First-principles data

We ran DFT-r2SCAN on monoclinic Fe4Bi2SO8 (space group Pm) (short dopant–dopant distance) (remark: not the ground state; doubtful) and found that its net spin magnetization integrated over the cell is 32 μ_B and its pair interaction energy (negative = attractive) is 0.690 eV.
When a phosphorus dopant on a selenium site in orthorhombic PdFr2Se2 (space group Immm) (1 out of 14) is calculated with DFT-r2SCAN, the net spin magnetization integrated over the cell is 1 μ_B and the max. atomic spin moment m_s is 0.334 μ_B.
When Fe substituting for Mn in KMnF3 (space group Pnma) (1 in 8) is calculated with r2SCAN+rVV10 (remark: not the ground state), the net spin magnetization integrated over the cell is 39 μ_B and the max. atomic spin moment m_s is 4.435 μ_B.
When a neutral vacancy on the gallium sublattice (site 1 of 2) in orthorhombic GaInN2 (space group Amm2) (periodic cell with 32 atoms) is calculated with r2SCAN+rVV10, the net spin magnetization integrated over the cell is 3 μ_B and the max. atomic spin moment m_s is 0.662 μ_B.
We ran DFT-r2SCAN on a neutral O vacancy in RaMnTeO6 (space group P312) (27-atom cell) and found that its net spin magnetization integrated over the cell is 9 μ_B.
We ran DFT-r2SCAN on an indium dopant on a strontium site in scheelite-type strontium molybdate (space group I41/a) (1 out of 4) and found that its net spin magnetization integrated over the cell is 1 μ_B and its max. atomic spin moment m_s is 0.412 μ_B.
When a bismuth dopant on a germanium site in tetragonal Ag2BeGeS4 (space group I-4) (1 out of 4) is calculated with rev-vdW-DF2, the net spin magnetization integrated over the cell is 0.996 μ_B and the max. atomic spin moment m_s is 0.115 μ_B.
When a silicon dopant on a phosphorus site in monoclinic H2MnP2O7 (space group C2/c) (1 out of 8) is calculated with DFT-PBEsol, the net spin magnetization integrated over the cell is 19 μ_B and the max. atomic spin moment m_s is 4.122 μ_B.
When a neutral Zr interstitial in Zr2N2O (space group I4/mmm) (25-atom cell) is calculated with DFT (LDA) (remark: doubtful: the moment doesn't fit the electron count, so bands are partly filled on this k-mesh), the net spin magnetization integrated over the cell is 1.776 μ_B and the max. atomic spin moment m_s is 1.011 μ_B.
When a selenium dopant on a carbon site in antifluorite dimagnesium carbide (1 out of 16) is calculated with r2SCAN+rVV10 (remark: doubtful: the moment doesn't fit the electron count, so bands are partly filled on this k-mesh), the net spin magnetization integrated over the cell is 0.876 μ_B and the max. atomic spin moment m_s is 0.007 μ_B.
We ran DFT-PBEsol on a zirconium dopant on a lanthanum site in orthorhombic CuLaO3 (space group Ama2) (1 out of 8) and found that its net spin magnetization integrated over the cell is 0.997 μ_B and its max. atomic spin moment m_s is 0.126 μ_B.
We ran TPSS on the neutral scandium self-interstitial in orthorhombic AlGaScN3 (space group Cmc21) (periodic cell with 24 atoms) and found that its net spin magnetization integrated over the cell is 0.998 μ_B and its max. atomic spin moment m_s is 0.135 μ_B.
When a rhenium dopant on a manganese site (site 1 of 2) in triclinic MnZnSiO5 (space group P-1) (1 out of 4) is calculated with vdW-DF2 (remark: not the ground state), the net spin magnetization integrated over the cell is 12 μ_B and the max. atomic spin moment m_s is 3.353 μ_B.
When a tungsten dopant on a gallium site in rhombohedral gallium(II) sulfide (GaS) (space group R-3m) (1 out of 14) is calculated with mBEEF, the net spin magnetization integrated over the cell is 1 μ_B and the max. atomic spin moment m_s is 0.675 μ_B.
We ran r2SCAN+rVV10 on a neutral vacancy on the iodine sublattice (site 1 of 4) in monoclinic CdI3 (space group C2) (periodic cell with 32 atoms) and found that its net spin magnetization integrated over the cell is 1 μ_B and its max. atomic spin moment m_s is 0.207 μ_B.
When a neutral hydrogen interstitial in monoclinic iron(III) niobate (space group P2/c) (periodic cell with 24 atoms) is calculated with DFT-r2SCAN, the net spin magnetization integrated over the cell is 19 μ_B and the max. atomic spin moment m_s is 4.111 μ_B.
When a gallium dopant on a zinc site (site 2 of 3) in triclinic ZnMgSe2 (space group P1) (1 out of 6) is calculated with LAK (remark: doubtful), the net spin magnetization integrated over the cell is 0.333 μ_B and the max. atomic spin moment m_s is 0.108 μ_B.
We ran DFT-r2SCAN on substitutional nitrogen in AA-stacked graphite (carbon) (1 out of 36) (remark: doubtful) and found that its net spin magnetization integrated over the cell is 0.375 μ_B and its max. atomic spin moment m_s is 0.035 μ_B.
We ran DFT-r2SCAN on a nitrogen dopant on an oxygen site (site 1 of 4) in orthorhombic Zn3MgO4 (space group Pmc21) (dopant: N, 12.5%) and found that its net spin magnetization integrated over the cell is 1 μ_B and its max. atomic spin moment m_s is 0.632 μ_B.
We ran DFT-PBEsol on Er substituting for Sr in SrSiO3 (space group Pm-3m) (1 in 8) (remark: doubtful) and found that its net spin magnetization integrated over the cell is 2.387 μ_B and its max. atomic spin moment m_s is 2.366 μ_B.
When a titanium dopant on a scandium site (8-fold site) in tetragonal InZn2Sc3 (space group P4/mmm) (1 out of 12) is calculated with DFT-HSE06 (remark: doubtful), the net spin magnetization integrated over the cell is 0.523 μ_B.
We ran rVV10 on a neutral vacancy on the carbon sublattice in monoclinic AgNCO (space group P21/m) (periodic cell with 32 atoms) (remark: doubtful: it relaxed to a cell whose proportions differ from the given one's by over 8%) and found that its net spin magnetization integrated over the cell is 2 μ_B and its max. atomic spin moment m_s is 0.451 μ_B.
We ran DFT-r2SCAN on In substituting for Zn in Zn3Al2Se6 (space group R3) (8.33% In) (remark: doubtful: the moment doesn't fit the electron count, so bands are partly filled on this k-mesh) and found that its net spin magnetization integrated over the cell is 0.750 μ_B and its max. atomic spin moment m_s is 0.181 μ_B.
When a neutral Ca interstitial in CaH2O2 (space group P-3m1) (70-atom cell) is calculated with DFT-r2SCAN (remark: doubtful: the moment doesn't fit the electron count, so bands are partly filled on this k-mesh), the net spin magnetization integrated over the cell is 0.924 μ_B and the max. atomic spin moment m_s is 0.104 μ_B.
We ran r2SCAN+rVV10 on Al substituting for Ge (next to 1 S) in Ge2STe (space group Pmc21) (1 in 16) (remark: doubtful) and found that its net spin magnetization integrated over the cell is 0.111 μ_B and its max. atomic spin moment m_s is 0.018 μ_B.
When an aluminum dopant on a germanium site (4-fold site) in tetragonal IrCeGe3 (space group I4mm) (1 out of 15) is calculated with DFT-PBEsol (remark: doubtful), the net spin magnetization integrated over the cell is 2.441 μ_B.
We ran DFT-r2SCAN on a neutral vacancy on the fluorine sublattice in trigonal NaK3P2O6F2 (space group P-3m1) (periodic cell with 42 atoms) and found that its net spin magnetization integrated over the cell is 1 μ_B and its max. atomic spin moment m_s is 0.104 μ_B.
When a molybdenum dopant on an antimony site in trigonal CdSb2O6 (space group P-31m) (1 out of 6) is calculated with DFT-PBEsol, the net spin magnetization integrated over the cell is 0.925 μ_B and the max. atomic spin moment m_s is 0.589 μ_B.
We ran rVV10 on a neutral vacancy on the neptunium sublattice in cubic Al3Np (space group Pm-3m) (periodic cell with 32 atoms) (remark: doubtful: the moment doesn't fit the electron count, so bands are partly filled on this k-mesh) and found that its net spin magnetization integrated over the cell is 4.352 μ_B and its max. atomic spin moment m_s is 3.510 μ_B.
When neutral sodium on the aluminum site in cubic AlNaCs2F6 (space group Fm-3m) (periodic cell with 40 atoms) is calculated with revTPSS, the net spin magnetization integrated over the cell is 2 μ_B and the max. atomic spin moment m_s is 0.193 μ_B.
We ran revTPSS on a neutral hydrogen interstitial in monoclinic VRbOBr4 (space group C2) (periodic cell with 28 atoms) and found that its net spin magnetization integrated over the cell is 1 μ_B and its max. atomic spin moment m_s is 0.942 μ_B.
We ran DFT-PBEsol on a neutral vacancy on the phosphorus sublattice in trigonal CrLaP2O8 (space group P-3) (periodic cell with 36 atoms) and found that its net spin magnetization integrated over the cell is 4 μ_B and its max. atomic spin moment m_s is 1.092 μ_B.